Calculated properties

Task: estimate the optB88-vdW//r²SCAN+rVV10 result for the reaction O-H* + HfCp(OMe)3 → O-Hf(C5H5)(OMe)2* + MeOH (HfCp(OMe)3 = (cyclopentadienyl)trimethoxohafnium) at a full inhibitor layer of acetic acid (bound by AcOH + OH* → C2H3O2* + H2O; 6.7 per nm²), less one molecule per cell, on amorphous HfO2 with 6.7 OH/nm² (1.19 nm² cell) (remark: not checked against measurements; a spectator ligand has slipped on or left its metal; an unconfirmed saddle; one patch of a glass that a learned potential made; other bonds change too).
Answer: transition-state energy (relative to the separated reactants) -0.28 eV, activation barrier (from the adsorbed state) 0.70 eV and shift of the transition-state energy by the inhibitor (inhibited less uninhibited surface, each at its best site) 1.58 eV